Calculated properties

When the band of the bend of SiH bonded to three Si (8 modes per cell) at the reacting site after the step SiHCl3(g) → SiCl3* + H* (at two bonded surface atoms (bare Si and bare Si)) on H-terminated Si(110) (apart from the reaction site) (1.3 nm² supercell) is calculated with r²SCAN+rVV10 (remark: not checked against measurements; this method's intensities are noisy on Si and Ge, and weak ones by twofold or more; the product may have lower forms), the infrared intensity (per cell, field normal to the surface) is 5.2 km/mol.
We ran r²SCAN+rVV10 on the band of the bend of OH bonded to Ga (6 modes per cell) on GaAs(110), with one OH on each top Ga and one H on each top As (1.4 nm² cell) (remark: not checked against measurements) and found that its infrared intensity (per cell, field normal to the surface) is 110 km/mol.
We ran PBEsol on the band of the bend of OH bonded to two Al (mixed with the rock of CH3 bonded to Si; the 3rd highest in wavenumber of 3 such; 2 modes per cell) at the reacting site after the step O-H* + SiMe3Cl → O-SiMe3* + HCl on hydroxylated α-Al₂O₃(0001) slab bearing 15.3 bridging OH per square nanometer of surface (1.4 nm² supercell) (remark: not checked against measurements; the product may have lower forms; rough, from few k-points) and found that its infrared intensity (per cell, summed over both in-plane directions) is 120 km/mol.
When the band of the rock of NH2 bonded to Al (6 modes per cell) on AlN(10-10), with one NH2 on each top Al and one H on each top N (0.9 nm² cell) is calculated with rev-vdW-DF2 (remark: not checked against measurements), the infrared intensity (per cell, field normal to the surface) is 59 km/mol.
We ran rev-vdW-DF2 on the band of the Hf-Cl stretch of Cl bonded to Hf (one mode per cell) at the reacting site after the step O-H* + O-HfCl3* → (O)2HfCl2* + HCl (earlier: HfCl4 binds at O-H and loses Cl as HCl) on hydroxylated monoclinic HfO₂(1̄11) with terminal and bridging OH densities of 2.3 and 2.3 nm⁻² respectively (1.3 nm² supercell) (remark: not checked against measurements; the product may have lower forms) and found that its infrared intensity (per cell, field normal to the surface) is 10 km/mol.
When the band of the bend of OH bonded to two Zr (the higher in wavenumber of 2 such; 3 modes per cell) on hydroxylated monoclinic ZrO2(-111), with 2.3 terminal OH, 2.3 bridging OH and 2.3 H2O per nm² (1.3 nm² cell) is calculated with r²SCAN+rVV10 (remark: not checked against measurements), the infrared intensity (per cell, field normal to the surface) is 12 km/mol.
We ran rev-vdW-DF2 on the band of the bend of OH bonded to Si (mixed with the Si-O stretch of OH bonded to Si; 3 modes per cell) at the reacting site after the step O-H* + HfCl4 → O-HfCl3* + HCl on low-cristobalite SiO₂(101) (single-silanol coverage: 4.9 nm⁻²) (1.6 nm² supercell) (remark: not checked against measurements; the product may have lower forms; less sure, as it couples to atoms that were held) and found that its infrared intensity (per cell, field normal to the surface) is 100 km/mol.
When the band of the rock of CH3 bonded to Si (mixed with the antisymmetric Si-C stretch of CH3 bonded to Si; the 2nd highest in wavenumber of 3 such; 2 modes per cell) at the reacting site after the step O-H* + SiMe3(NMe2) → O-SiMe3* + HNMe2 on 4H-SiC(0001) surface with each topmost Si atom terminated by one OH group (1.0 nm² supercell) is calculated with PBEsol (remark: not checked against measurements; an idealized termination; the product may have lower forms), the infrared intensity (per cell, field normal to the surface) is 1.3 km/mol.
When the band of the antisymmetric Ga-N stretch of NH bonded to three Ga (mixed with the skeletal bend at NH bonded to three Ga; one mode per cell) at the reacting site before the step H* + H* → H2(g) (at two bonded surface atoms (Ga-H and N-H)) on otherwise clean GaN(10-10) (1.3 nm² supercell) is calculated with r²SCAN+rVV10 (remark: not checked against measurements; less sure, as it couples to atoms that were held), the infrared intensity (per cell, field normal to the surface) is 0.0 km/mol.
We ran rev-vdW-DF2 on the band of the rock of CH2 bonded to C and S (mixed with the rock of CH3 bonded to C; one mode per cell) at the reacting site after the step EtSH → SEt* + H* (EtSH dissociates at a bond to H) on adsorbate-free Cu(111) (0.9 nm² supercell) (remark: not checked against measurements; the product may have lower forms) and found that its infrared intensity (per cell, field normal to the surface) is 1.9 km/mol.
We ran PBEsol on the band of the symmetric C-H stretch of CH3 bonded to Si (3 modes per cell) at the reacting site after the step O-H* + SiMe3(NMe2) → O-SiMe3* + HNMe2 on OH/H-terminated Ge(100)-(2×1) (one of each per dimer, all OH on the same side of the dimer row) (1.3 nm² supercell) (remark: not checked against measurements; the product may have lower forms) and found that its infrared intensity (per cell, field normal to the surface) is 1.1 km/mol.
When the band of the scissor of NH2 bonded to Si (5 modes per cell) on Si₃N₄ (amorphous, surface NH₂: 4.3 nm⁻², surface NH: 4.3 nm⁻²) (1.2 nm² supercell) is calculated with r²SCAN+rVV10 (remark: not checked against measurements; one small patch, and a learned potential made the glass), the infrared intensity (per cell, field normal to the surface) is 130 km/mol.
We ran PBEsol on the band of the symmetric C-H stretch of CH3 bonded to Si (3 modes per cell) at the reacting site after the step O-H* + SiMe3(NMe2) → O-SiMe3* + HNMe2 on In₂O₃(111) (bixbyite, hydroxylated, 3.4 bridging OH/nm²) (1.8 nm² supercell) (remark: not checked against measurements; the product may have lower forms; rough, from few k-points) and found that its infrared intensity (per cell, summed over both in-plane directions) is 32 km/mol.